Calculated properties

We ran G0W0@ωB97X-D3(BJ)//ωB97X-D3(BJ) on gaseous Co(acac)(C4H6) (name: (acetylacetonato)(butadiene)cobalt) (remark: not checked against measurements; spin-contaminated) and found that its binding energy of occupied level 13, counted from the highest, with levels of like energy grouped is 10.8 eV, its binding energy of occupied level 14, counted from the highest, with levels of like energy grouped is 11.1 eV, its binding energy of occupied level 15, counted from the highest, with levels of like energy grouped is 12.2 eV, its binding energy of occupied level 16, counted from the highest, with levels of like energy grouped is 12.3 eV, its binding energy of occupied level 17, counted from the highest, with levels of like energy grouped is 12.3 eV and its binding energy of occupied level 18, counted from the highest, with levels of like energy grouped is 12.9 eV. We ran G0W0@ωB97X-D3(BJ)//ωB97X-D3(BJ) on gaseous Mo(vinyl)F5 (name: pentafluoro(vinyl)molybdenum) (remark: not checked against measurements) and found that its binding energy of occupied level 13, counted from the highest, with levels of like energy grouped is 18.2 eV, its binding energy of occupied level 14, counted from the highest, with levels of like energy grouped is 18.2 eV, its binding energy of occupied level 15, counted from the highest, with levels of like energy grouped is 20.1 eV, its binding energy of occupied level 16, counted from the highest, with levels of like energy grouped is 25.3 eV, its binding energy of occupied level 17, counted from the highest, with levels of like energy grouped is 36.3 eV and its binding energy of occupied level 18, counted from the highest, with levels of like energy grouped is 37.1 eV. We ran G0W0@ωB97X-D3(BJ)//ωB97X-D3(BJ) on gaseous Ir(MeCp)(CO)2 (name: dicarbonyl(methylcyclopentadienyl)iridium) (remark: not checked against measurements) and found that its binding energy of occupied level 13, counted from the highest, with levels of like energy grouped is 15.0 eV, its binding energy of occupied level 14, counted from the highest, with levels of like energy grouped is 15.0 eV, its binding energy of occupied level 15, counted from the highest, with levels of like energy grouped is 15.1 eV, its binding energy of occupied level 16, counted from the highest, with levels of like energy grouped is 15.5 eV, its binding energy of occupied level 17, counted from the highest, with levels of like energy grouped is 15.9 eV and its binding energy of occupied level 18, counted from the highest, with levels of like energy grouped is 16.2 eV. We ran G0W0@ωB97X-D3(BJ)//ωB97X-D3(BJ) on gaseous Ru(CO)2(N2) (name: dicarbonyl(dinitrogen)ruthenium) (remark: not checked against measurements) and found that its binding energy of occupied level 13, counted from the highest, with levels of like energy grouped is 35.5 eV. When gaseous Mo(NtBu)F (name: (tert-butylimido)fluoromolybdenum) is calculated with G0W0@ωB97X-D3(BJ)//ωB97X-D3(BJ) (remark: not checked against measurements), the binding energy of occupied level 13, counted from the highest, with levels of like energy grouped is 14.3 eV, the binding energy of occupied level 14, counted from the highest, with levels of like energy grouped is 15.5 eV, the binding energy of occupied level 15, counted from the highest, with levels of like energy grouped is 16.0 eV, the binding energy of occupied level 16, counted from the highest, with levels of like energy grouped is 18.0 eV, the binding energy of occupied level 17, counted from the highest, with levels of like energy grouped is 22.6 eV and the binding energy of occupied level 18, counted from the highest, with levels of like energy grouped is 23.1 eV. We ran G0W0@ωB97X-D3(BJ)//ωB97X-D3(BJ) on gaseous As(vinyl) (name: vinylarsenic) (remark: not checked against measurements) and found that its binding energy of occupied level 13, counted from the highest, with levels of like energy grouped is 20.5 eV and its binding energy of occupied level 14, counted from the highest, with levels of like energy grouped is 24.6 eV. When gaseous Ta(OEt)4 (name: tetraethoxotantalum) is calculated with G0W0@ωB97X-D3(BJ)//ωB97X-D3(BJ) (remark: not checked against measurements), the binding energy of occupied level 13, counted from the highest, with levels of like energy grouped is 15.9 eV, the binding energy of occupied level 14, counted from the highest, with levels of like energy grouped is 16.2 eV, the binding energy of occupied level 15, counted from the highest, with levels of like energy grouped is 20.0 eV, the binding energy of occupied level 16, counted from the highest, with levels of like energy grouped is 20.2 eV, the binding energy of occupied level 17, counted from the highest, with levels of like energy grouped is 23.7 eV and the binding energy of occupied level 18, counted from the highest, with levels of like energy grouped is 29.9 eV. When gaseous Sb(vinyl) (name: vinylantimony) is calculated with G0W0@ωB97X-D3(BJ)//ωB97X-D3(BJ) (remark: not checked against measurements), the binding energy of occupied level 13, counted from the highest, with levels of like energy grouped is 19.4 eV and the binding energy of occupied level 14, counted from the highest, with levels of like energy grouped is 24.3 eV. When gaseous NiCp (name: (cyclopentadienyl)nickel) is calculated with G0W0@ωB97X-D3(BJ)//ωB97X-D3(BJ) (remark: not checked against measurements), the binding energy of occupied level 13, counted from the highest, with levels of like energy grouped is 10.7 eV, the binding energy of occupied level 14, counted from the highest, with levels of like energy grouped is 12.7 eV, the binding energy of occupied level 15, counted from the highest, with levels of like energy grouped is 13.0 eV, the binding energy of occupied level 16, counted from the highest, with levels of like energy grouped is 13.4 eV, the binding energy of occupied level 17, counted from the highest, with levels of like energy grouped is 13.4 eV and the binding energy of occupied level 18, counted from the highest, with levels of like energy grouped is 13.5 eV. We ran G0W0@ωB97X-D3(BJ)//ωB97X-D3(BJ) on gaseous Ir(thd)(CO) (name: carbonyl(2,2,6,6-tetramethyl-3,5-heptanedionato)iridium) (remark: not checked against measurements) and found that its binding energy of occupied level 13, counted from the highest, with levels of like energy grouped is 13.9 eV, its binding energy of occupied level 14, counted from the highest, with levels of like energy grouped is 13.9 eV, its binding energy of occupied level 15, counted from the highest, with levels of like energy grouped is 14.4 eV, its binding energy of occupied level 16, counted from the highest, with levels of like energy grouped is 14.7 eV, its binding energy of occupied level 17, counted from the highest, with levels of like energy grouped is 14.9 eV and its binding energy of occupied level 18, counted from the highest, with levels of like energy grouped is 15.1 eV. When gaseous CuClBr (name: bromochlorocopper) is calculated with G0W0@ωB97X-D3(BJ)//ωB97X-D3(BJ) (remark: not checked against measurements), the binding energy of occupied level 13, counted from the highest, with levels of like energy grouped is 13.9 eV, the binding energy of occupied level 14, counted from the highest, with levels of like energy grouped is 14.0 eV, the binding energy of occupied level 15, counted from the highest, with levels of like energy grouped is 14.4 eV, the binding energy of occupied level 16, counted from the highest, with levels of like energy grouped is 14.9 eV, the binding energy of occupied level 17, counted from the highest, with levels of like energy grouped is 15.0 eV and the binding energy of occupied level 18, counted from the highest, with levels of like energy grouped is 15.2 eV. When gaseous SiH3(NiPr2) (name: (diisopropylamino)silane (DIPAS)) is calculated with G0W0@ωB97X-D3(BJ)//ωB97X-D3(BJ), the binding energy of occupied level 13, counted from the highest, with levels of like energy grouped is 16.4 eV, the binding energy of occupied level 14, counted from the highest, with levels of like energy grouped is 17.3 eV, the binding energy of occupied level 15, counted from the highest, with levels of like energy grouped is 19.0 eV and the binding energy of occupied level 16, counted from the highest, with levels of like energy grouped is 20.0 eV.